DFT results

Within rev-vdW-DF2, the reaction Ti(N(CH3)2)3(Cp)* → Ti(N(CH3)2)3* + (Cp)* on Si/Ti-terminated C54-TiSi2(131) (axes a < b < c) is found to have a Ti-C distance in the transition state (breaking bond) of 2.96 Å, a magnitude of the transition state's imaginary frequency (rigid slab) of 44 cm-1, a net Bader charge on the adsorbate in the transition state of -0.35 e and a zero-point correction to the forward barrier of 0.01 eV.
A random distribution of Zn on the Al sublattice of Al (No. 225) (25.0 per 100 lattice sites, atoms at rest, averaged over directions) was studied in LDA + Kubo-Greenwood on PBEsol geometries, where its residual resistivity equals 3.3 μΩ cm and its residual resistivity per defect concentration equals 0.13 μΩ cm per % of sites.
Within rev-vdW-DF2, gaseous Y2(OtBu)2(C5H5)4 (from the crystal with space group P21/c, 2 formula units per primitive cell, hypothetical packing copied from the Er analogue) is found to have a dipole moment of 0.00 D, a lowest harmonic wavenumber of 40 cm-1, a mean Y-O bond length of 2.282 Å, a mean Y-C bond length of 2.690 Å and a mean bridged Y-Y distance of 3.528 Å.
A Ga atom (bonded to 4 O; 3.08 Å from the defect) at an O vacancy with one H 2.4 Å away (charge -1; as H on metal; the missing O was bonded to 3 Ga; the metals nearest to the vacant site are Ga at 1.5 Å, Ga at 1.7 Å, Ga at 2.1 Å, Ga at 3.1 Å and Zn at 3.4 Å) in amorphous Ga-Zn oxide (Ga:Zn = 5:1) was studied in LAK on r²SCAN geometries (remark: such values missed their lab check; a learned potential made the glass; metals trap two of the electrons), where its quadrupole coupling C_Q of ⁷¹Ga equals 11.8 MHz.
Within r²SCAN+rVV10, CHF3 adsorbed on the clean MgO(100) surface (coverage 0.71 per nm², intact) is found to have a net Bader charge on the adsorbate of -0.06 e and a vacuum level shift on adsorption of 0.01 eV.
the one-electron reduction of aqueous [NiCl4(H2O)2]⁻ to [NiCl4(H2O)2]²⁻ was studied in PBE0-D3(BJ)/SMD//B3LYP-D4 with 12 explicit outer waters (remark: the method's mean absolute error on like measurements is 0.19 V; a species may have a lower form), where its standard reduction potential vs SHE equals 2.21 V.
A C–Mg defect pair (C_{O}–Mg_{Hf}) in HfO4Zr (No. 7) (polar orthorhombic phase, Hf and Zr in alternate (001) planes, charge +1, spin 1/2, on the O site with 2 Hf and 1 Zr at a mean 2.11 Å, about C1 symmetry, nucleus: Mg with 6 O at 1.95 to 2.31 Å and 1 C at 2.23 Å, part of the defect, 2.23 Å from the atom with the most spin) was studied in DD-PBE0 on HSE06 geometries (remark: this charge is never the stable one), where its quadrupole coupling eQVzz/h of ²⁵Mg equals -8.57 MHz and its net spin on the atom (in its Voronoi cell) equals 0.019 electrons.
A Sn-vacancy complex (Sn_{Ge}–v_{Ge}) in alpha-Ge (in its lowest form at each charge) was studied in hybrid DFT (HSE06), where its lowest principal value of the elastic dipole (positive if it expands the crystal) (charge -1, Fermi level at the valence band top) equals -19.4 eV, its middle principal value of the elastic dipole (positive if it expands the crystal) (charge -1, Fermi level at the valence band top) equals -3.4 eV and its highest principal value of the elastic dipole (positive if it expands the crystal) (charge -1, Fermi level at the valence band top) equals 1.8 eV.